Calculated properties

AuTaBr6 in R-3, at 2 GPa
functional: DFT (r2SCAN)
volume: 27.0 Å³/atom

Nb3HfSi2Sn2 in P-6m2
functional: PET-OMat-S (machine-learned potential)
lowest zone-centre optic mode frequency (negative when imaginary): 46.29 1/cm

C<sub>24</sub>H<sub>18</sub>N<sub>6</sub> in P-1, at 1.5 GPa
functional: vdW-DF3-opt1
lowest zone-centre optic mode frequency (negative when imaginary): 24.66 1/cm

Cd<sub>3</sub>Zn<sub>3</sub>S<sub>2</sub>Te<sub>4</sub> in Pm
functional: DFT (r2SCAN)
ρ: 5.393 g cm⁻³
average nearest-neighbour interatomic distance: 2.554 Å
cell parameter a: 7.516 Å
b-axis length: 4.302 Å
length of lattice vector c: 10.55 Å
β (conventional cell): 90.26 degrees